Se₀.₃₅As₀.₃₃Ge₀.₃₂ glass by r2SCAN+rVV10 (remark: a learned potential made the glass) -> electronic dielectric constant 11.9, static dielectric constant 18.4
silicon aluminum boron oxynitride glass (Si₀.₆Al₀.₂₅B₀.₁₅O₀.₈₆₃N₀.₆₂₅) by r2SCAN+rVV10 (remark: a learned potential made the glass) -> electronic dielectric constant 3.08, static dielectric constant 6.64
S₀.₅₃Ge₀.₄₇ glass by r2SCAN+rVV10 (remark: a learned potential made the glass) -> electronic dielectric constant 8.38, static dielectric constant 18.7
tin zinc oxide glass (Zn/(Sn+Zn) = 0.47) by r2SCAN+rVV10 (remark: a learned potential made the glass) -> electronic dielectric constant 4.23, static dielectric constant 15.0
amorphous In83Si17 oxide by r2SCAN+rVV10 (remark: a learned potential made the glass) -> electronic dielectric constant 4.05, static dielectric constant 14.6
amorphous As29Ge10In9Se52 by r2SCAN+rVV10 (remark: a learned potential made the glass) -> electronic dielectric constant 8.86, static dielectric constant 15.7
gallium indium zinc oxide glass (In/(Ga+In+Zn) = 0.43, Zn/(Ga+In+Zn) = 0.07) by r2SCAN+rVV10 (remark: a learned potential made the glass) -> electronic dielectric constant 4.04, static dielectric constant 13.7
Si₀.₈₆P₀.₁₄Ox glass by r2SCAN+rVV10 (remark: a learned potential made the glass; the cells have voids) -> electronic dielectric constant 2.11, static dielectric constant 3.85
Zn₀.₆₁In₀.₃₃W₀.₀₆O₁.₂₉ glass by r2SCAN+rVV10 (remark: a learned potential made the glass) -> electronic dielectric constant 4.37, static dielectric constant 15.4
Si₀.₇Y₀.₁₆B₀.₁₄O₁.₈₅ glass by r2SCAN+rVV10 (remark: a learned potential made the glass) -> electronic dielectric constant 2.39, static dielectric constant 5.50
Ge₀.₄₄Se₀.₃₃Si₀.₂₃ glass by r2SCAN+rVV10 (remark: a learned potential made the glass) -> electronic dielectric constant 13.1, static dielectric constant 18.3
S₀.₆₁As₀.₃₉ glass by r2SCAN+rVV10 (remark: a learned potential made the glass) -> electronic dielectric constant 6.12, static dielectric constant 8.84